Compound & Space group & System & Method & Remark & Result \\
\hline
gas-phase reaction Mg(EtCp)2 + H2O → Mg(EtCp)(OH) + EtCpH & - & - & ωB97M-V//PBE0-D3(BJ) & not checked against measurements & enthalpy of reaction at 298 K 37.0 kJ/mol; free energy change ΔG for the reaction at 298 K, 1 bar 18 kJ/mol; free energy change ΔG for the reaction at 500 K, 1 bar 5 kJ/mol; free energy change ΔG for the reaction at 700 K, 1 bar -8 kJ/mol \\
Ir(111)-(2×2) with 0.25 ML of O in fcc sites & - & Si atom (bonded to 2 H, and to O and Ir of the surface) of intact adsorbed SiH2, coverage 0.98 per nm² & RPBE ΔSCF on r2SCAN+rVV10 geometries & its lab check passed, but had no case like this; at best metastable, as a reacted form is lower; a bond of the surface opens & EB(Si 2p3/2) (EF = 0, calibrated to one experimental line) 99.52 eV \\
glassy InGaZnO4 & - & O atom (neighbours In at 2.04 Å (which has 4 O), In at 2.06 Å (5 O), In at 2.24 Å (6 O); 3.23 Å from the defect) at an O vacancy (charge +1; the missing O was bonded to 3 In and 1 Zn; nearest metals Zn at 1.8 Å, In at 2.0 Å, In at 2.3 Å, In at 2.5 Å and Ga at 3.6 Å) & LAK on r2SCAN geometries & a learned potential made the glass; this form is never the stable one in HSE06 & spin-up minus spin-down s-electron count in the atomic PAW sphere 0.005 electrons; on-site p spin magnetisation within the PAW radius 0.067 electrons \\
clean Mo(110) surface & - & one impact of a neutral 25 eV H atom, incident along the normal, aimed at a point 0.1 Å from the highest Mo atom, on a line that passes 0.10 Å from Mo at the top and 1.47 Å from Mo 2.1 Å below the top, slab at 0 K, depths below the host's highest atom, negative above it & r2SCAN molecular dynamics & one trajectory, not a mean; leaves out the loss to the electrons, which may be larger & ΔPE at 0.1 fs -0.64 eV; ΔPE at 1 fs -1.81 eV; ΔPE at 1.9 fs -2.02 eV; ΔPE at 2.8 fs 11.09 eV; ΔPE at 3.4 fs 24.63 eV; ΔPE at 4.3 fs 1.00 eV \\
H-terminated Si0.5Ge0.5(100)-(2×1) surface with one H per dimer atom & - & etch step (*Si)2(*SiH)GeH + H2O2(g) → (*Si)2GeH(OH) + *SiH(OH) (H2O2 breaking the Ge-Si dimer bond), at a site where one Ge atom starts bonded to H at 1.54, Si at 2.40, Si at 2.41, Si at 2.44 Å, 1.22 nm² cell & HSE06-D3(BJ)//r2SCAN+rVV10 & not checked against measurements; one random arrangement of the alloy & reaction energy from the separated reactants to the product -4.52 eV \\
fcc Al Σ3 [1-10] ATGB with (441)/(225) planes & - & - & DFT (r2SCAN) & - & nearest-neighbour Al–Al spacing (minimum) 2.72 Å \\
perovskite (CaTiO3)_8 cell with Y occupying 1 and Nb occupying 1 of the Ti positions & - & lowest arrangement found, stress-free, space group P1, pseudocubic axes a ≤ b ≤ c & PBEsol on r2SCAN+rVV10 geometries & not checked against measurements & mean Ca Born charge Z* parallel to a 2.45 e; mean Born effective charge Z*bb of Ca 2.44 e; site-averaged BEC of Ca along c 2.45 e; mean Ti Born charge Z* parallel to a 6.34 e; mean Born effective charge Z*bb of Ti 6.27 e; site-averaged BEC of Ti along c 6.12 e \\
Ru2Si & Pnma & Ru vacancy & RPBE & the same calculation in r2SCAN missed its lab check on diffusion in compounds & effective E_f of the defect in stoichiometric material at 300 °C 1.38 eV \\
methylated amorphous SiO2 (a model of SiOCH), with 2.8 Si-CH3 and 1.4 OH per nm², carrying the product of O-H* + RuCpEt(CO)2 → O-RuEt(CO)2* + CpH & - & reaction RuEt(CO)2* + H2 → RuH(CO)2* + C2H6, 1.45 nm² cell & rev-vdW-DF2//r2SCAN+rVV10 & not checked against measurements; one patch of a glass that a learned potential made; the adsorbed molecule has a nearly broken bond; the slab may have a lower form & activation barrier from the adsorbed state 0.05 eV \\
D1a WNi4 & - & r2SCAN structure & LAK & - & average Fermi velocity 2.76 ×10⁵ m/s \\
cubic indium oxide & - & In vacancy (VIn), charge 0, spin 1/2, on the In site with 6 O at a mean 2.19 Å, about C2 symmetry, nucleus: In with 5 O at 2.05 to 2.21 Å, 3.16 Å from the atom with the most spin, mean of 2 alike & PBEsol on HSE06 geometries & - & net unpaired spin inside the atomic Voronoi polyhedron 0.000 electrons \\
ordered Hf0.5Zr0.5O2 & P-1, triclinic & substitutional Al on the Zr site (AlZr), an ordered alloy, in the growth that favours it most, with chemical potentials relative to the elements of -6.62 eV for Al and -9.04 eV for Zr & r2SCAN with HSE06 band edges & not checked against measurements & ΔEf(q = +1) with the Fermi energy at the VBM 1.69 eV; ΔEf(q = -1) with the Fermi energy at the VBM 3.87 eV; defect formation energy at mid-gap 1.18 eV \\
Si2N2O with an amorphous structure & - & reaction Si-N + H2O → Si-OH + H-N of one molecule with one Si-N bond, at one 1.75 Å bond picked as typical, with the attacked Si bonded to 1 O and 3 N, and the leaving N to 3 Si at angles of 87° and 134° to the bond & r2SCAN+rVV10 & a learned potential made the glass; the attacked bond doesn't fully break & theoretical Eg (Γ point, TS) 4.05 eV; theoretical Eg(Γ) of the product cell 4.06 eV \\
copper dialuminide & I4/mcm, tetragonal & F trapped at a vacancy of Cu, F next to 2 Al, including the vacancy's formation, F taken from F2 gas, removed Cu referred to the pure element & DFT (r2SCAN) & not checked against measurements; a site further from the vacancy may bind it more & solution energy E_sol excluding zero-point energy -1.94 eV; dissolution energy including zero-point vibrational energy -1.91 eV \\
amorphous In-Zn oxide (In:Zn = 1:3) & - & Zn atom (bonded to 4 O; 2.96 Å from the defect) at interstitial H (charge -1; as H on metal; nearest metals Zn at 1.6 Å, Zn at 1.9 Å, In at 2.9 Å, Zn at 3.0 Å and Zn at 3.0 Å) & HSE06 on r2SCAN geometries & such values missed their lab check; a learned potential made the glass; usually not the lowest form at this charge & C_Q(⁶⁷Zn) -23.6 MHz \\
rutile germanium dioxide & P42/mnm, tetragonal & substitutional Y on the Ge site (YGe), charge -1 & DFT (PBEsol) & rough, as an atom is too loosely held to be harmonic & Y self-force constant along the softest principal axis 13.1 eV/Å²; intermediate principal on-site spring constant k_mid of yttrium 24.3 eV/Å²; Y self-force constant along the stiffest principal axis 31.5 eV/Å² \\